Q: What does r2SCAN+rVV10 give for the band of the rock of SiH3 bonded to Si (mixed with the motion of the slab's own bonds; 2 modes per cell) at the reacting site after the step SiH4(g) → SiH3* + H* (at two bonded surface atoms (bare Si and bare Si)) on otherwise H-covered Si(110) (1.3 nm² cell) (remark: the product may have lower forms)?
A: The lowest harmonic frequency in the band is 523 cm⁻¹ and the harmonic wavenumber of the highest mode in the band is 532 cm⁻¹.

Task: estimate the r2SCAN+rVV10 result for the band of the Si-O stretch of OH bonded to Si (mixed with the motion of the slab's own bonds; the higher in wavenumber of 2 such; 2 modes per cell) at the reacting site after the step O-H* + SiMe3(NMe2) → O-SiMe2(NMe2)* + CH4 on OH-terminated amorphous SiO2 (4.1 OH nm⁻²) (1.5 nm² supercell) (remark: such values missed their lab check in r2SCAN+rVV10; one small patch, and a learned potential made the glass; noisy force constants; the product may have lower forms).
Answer: lowest harmonic frequency in the band 983 cm⁻¹, harmonic wavenumber of the highest mode in the band 1009 cm⁻¹, band position in the harmonic approximation with the electric vector perpendicular to the surface 1005 cm⁻¹ and harmonic frequency for in-plane polarization 983 cm⁻¹